Simulation summary

Compound & Symmetry & System & Method & Result \\
\hline
Mo3Ir & P3m1 & on the lattice of Ru3Ir & GGA-PBEsol & average nearest-neighbor distance 2.631 Å; average distance from the Mo site to its 12 nearest neighbors 2.677 Å \\
trigonal TiZr$_{3}$S$_{4}$Se$_{4}$ & P3m1 & under uniaxial strain of +1% in the [1$\bar{1}$00] direction, other dimensions fixed & HSE06+D3 & average nearest-neighbor distance 2.530 Å; d$_{min}$(S–first shell) 2.453 Å; longest S bond length in the first coordination shell 2.549 Å \\
monoclinic TiSeS$_{4}$ & P2/m & using the ZrSeS$_{4}$ cell parameters & HSE06+D3 & average nearest-neighbor distance 2.456 Å; average distance from the Ti site to its 6 nearest neighbors 2.454 Å \\
trigonal Ni$_{2}$PdSn$_{2}$ & P3m1 & +1.5% biaxial (0001) strain at constant perpendicular cell length & r²SCAN & average nearest-neighbor distance 2.563 Å; d$_{min}$(Sn–first shell) 2.481 Å; longest Sn bond length in the first coordination shell 2.898 Å \\
monoclinic Nb$_{2}$MoO$_{8}$ & C2/m & using the V$_{2}$MoO$_{8}$ cell parameters & r²SCAN & average nearest-neighbor distance 1.827 Å; average distance from the Nb site to its 5 nearest neighbors 1.904 Å \\
tetragonal Ti$_{2}$Co$_{5}$NiAl$_{4}$ & I4/mmm & under uniaxial strain of +1.5% in the [001] direction, other dimensions fixed & r²SCAN & average nearest-neighbor distance 2.494 Å; d$_{min}$(Ti–first shell) 2.493 Å; longest Ti bond length in the first coordination shell 2.518 Å \\
monoclinic Cd$_{3}$Sn$_{2}$S$_{3}$Te$_{2}$ & Cm & using the Pb$_{3}$Sn$_{2}$S$_{3}$Te$_{2}$ cell parameters & GGA-PBEsol & average nearest-neighbor distance 2.733 Å; average distance from the Cd site to its 6 nearest neighbors 2.996 Å \\
monoclinic GaAl$_{4}$B$_{3}$As$_{8}$ & Cm & using the GaAl$_{4}$B$_{3}$P$_{8}$ cell parameters & r²SCAN & average nearest-neighbor distance 2.138 Å; average distance from the As site to the atoms in its nearest-neighbour shell 2.177 Å \\
trigonal HfS$_{2}$ (hafnium(IV) sulfide) & P$\bar{3}$m1 & using the PtS$_{2}$ cell parameters & r2SCAN+D3(BJ) & average nearest-neighbor distance 2.483 Å; average distance from the Hf site to its 6 nearest neighbors 2.483 Å \\
rhombohedral Sn$_{2}$BiNbO$_{6}$ & R3 & under uniaxial strain of +4.5% in the [11$\bar{2}$0] direction, other dimensions fixed & r2SCAN+rVV10 & average nearest-neighbor distance 2.071 Å; d$_{min}$(O–first shell) 1.991 Å; longest O bond length in the first coordination shell 2.386 Å \\
trigonal W$_{2}$TiMoTe$_{8}$ & P3m1 & under uniaxial strain of +1.6% in the [1$\bar{1}$00] direction, other dimensions fixed & r2SCAN+rVV10 & average nearest-neighbor distance 2.742 Å; d$_{min}$(Mo–first shell) 2.735 Å; longest Mo bond length in the first coordination shell 2.747 Å \\
tetragonal La$_{2}$Pt$_{4}$InPb$_{3}$ & P$\bar{4}$m2 & using the La$_{2}$Pt$_{4}$InSn$_{3}$ cell parameters & r²SCAN & average nearest-neighbor distance 2.809 Å; average distance from the Pb site to the atoms in its nearest-neighbour shell 2.675 Å \\
SnHfSSe3 & Pm & on the lattice of SnTiSSe3 & r2SCAN+rVV10 & average nearest-neighbor distance 2.599 Å; average distance from the Hf site to its 6 nearest neighbors 2.624 Å \\
monoclinic InTe (indium(II) telluride) & C2/m & - & r2SCAN+D3(BJ) & average nearest-neighbor distance 2.812 Å; a-axis lattice constant 18.40 Å; cell length b 4.323 Å; c 11.00 Å; ∠(a, c) of the conventional cell 101.8 degrees; average distance from the In site to its 4 nearest neighbors 2.837 Å \\
trigonal SrPb$_{2}$Te$_{3}$ & P$\bar{3}$m1 & using the SrCa$_{2}$Te$_{3}$ cell parameters & r²SCAN & average nearest-neighbor distance 3.240 Å; average distance from the Pb site to its 6 nearest neighbors 3.233 Å \\
cubic SrTiO3 & Pm-3m & +4.5% shear strain between [001] and [110] & HSE & average nearest-neighbor distance 2.102 Å; d$_{min}$(Sr–first shell) 2.713 Å; longest Sr bond length in the first coordination shell 2.800 Å \\